Q: What does the study of adsorption in HSE06+D4 (starting from r2SCAN's structures) give for CaSe4Tm2(111) surface (P2/m)?
A: The HSE06+D4 adsorption energy of oxygen is 1.08 eV, the HSE06+D4 adsorption energy of sulfur is -0.41 eV and the E_ads(O) − E_ads(S) (HSE06+D4) is 1.487 eV.